Calculated properties

1,3-dimethylimidazol-2-ylidene adsorbed on Si0.5Ge0.5(100)-(2×1), with one H on each dimer atom, adsorbed without dissociation, 0.82/nm² by HSE06-D3//r2SCAN+rVV10 (remark: not checked against measurements; one random arrangement of the alloy; at best metastable, as a reacted form is lower in r2SCAN+rVV10; a bond of the surface opens) => adsorption energy (negative if bound) -0.82 eV
amorphous InGaZnO4 with 6.9 OH per nm², O atom (bonded to O, and to Ga of the surface) of intact adsorbed O3, coverage 0.86 per nm² by r2SCAN ΔSCF on r2SCAN+rVV10 geometries (remark: its lab check passed, but had no case like this; one small patch, and a learned potential made the glass; the surface is metastable, as it has a lower form; a bond of the surface opens) => core-level O 1s binding energy (from the vacuum level of the adsorbate-free surface, calibrated to one measured line) 536.57 eV, core-level O 1s binding-energy shift (relative to the substrate's own line) 2.03 eV, initial-state part of the O 1s shift (relative to the substrate's own line) 1.26 eV, final-state (screening) part of the O 1s shift (relative to the substrate's own line) 0.77 eV
C (space group Fd-3m), Rh on C's site, charge +1, no free-carrier scattering, 1e20 defects/cm³ by r2SCAN + T-matrix and Boltzmann transport (remark: this method missed its lab check on dopants that give free carriers) => lattice thermal conductivity at 300 K (free paths limited by boundaries to 20 nm) 64.0 W/(m K), lattice thermal conductivity at 300 K (free paths limited by boundaries to 100 nm) 179 W/(m K), lattice thermal conductivity at 300 K (free paths limited by boundaries to 1000 nm) 349 W/(m K)
amorphous Si3N4 surface with 4.3 NH2 nm⁻² and 4.3 NH nm⁻², reaction N-[C3H7Cl2Si]* + MoO2Cl2 → N-MoOCl2(O[C3H7Cl2Si])* at a full inhibitor layer of trichloro(propyl)silane (bound by Si(nPr)Cl3 + H* → SiC3H7Cl2* + HCl; 2.6 per nm²), less one molecule per cell,, at a gas pressure of 10 Pa, in a 1.16 nm² simulation cell by transition-state theory on r2SCAN+rVV10 (remark: not checked against measurements; an unconfirmed saddle; its edge-sharing tetrahedra may be unusually reactive; one patch of a glass that a learned potential made; the product can fall back, so it assumes a further step that takes 1 s; the slab has a lower form; with estimated vibrations) => log10 of the net rate per site in s⁻¹, ignoring competing reactions (250 °C) -14.5, log10 of the net rate per site in s⁻¹, ignoring competing reactions (400 °C) -11.4, log10 of the net rate per site in s⁻¹, ignoring competing reactions (550 °C) -10.9
α-quartz SiO2 (space group P3_221, #154), defect pair of a substitutional F impurity at the O site and a substitutional As impurity at the Si site, charge -2, atom: As with 2 O at 1.83 Å and 1 Si at 2.50 Å, part of the defect by r2SCAN ΔSCF (remark: such values missed their lab check) => core-level As 3d binding-energy shift (relative to As on Si's site at charge +1) -6.29 eV, initial-state part of the As 3d shift (relative to As on Si's site at charge +1) -6.46 eV, final-state (screening) part of the As 3d shift (relative to As on Si's site at charge +1) 0.17 eV
gaseous ZrBr⁺, cation of: zirconium monobromide by ωB97M-V//ωB97X-D3(BJ) => ground-state spin multiplicity 3
SiCl4 adsorbed on Si-terminated TaSi2(10-12) by r2SCAN+rVV10//rev-vdW-DF2 (remark: the same calculation in rev-vdW-DF2 missed its lab check) => adsorption energy (negative if bound) -0.42 eV, formation energy (against HCl(g), SiH4(g) and H2(g)) -3.75 eV
ligand redistribution SiBr4(g) + BH3(g) → SiHBr3(g) + BH2Br(g) by ωB97M-V//ωB97X-D3(BJ) => Eckart tunneling factor at the highest transition state (100 °C) 1, Eckart tunneling factor at the highest transition state (200 °C) 1, Eckart tunneling factor at the highest transition state (300 °C) 1, Eckart tunneling factor at the highest transition state (400 °C) 1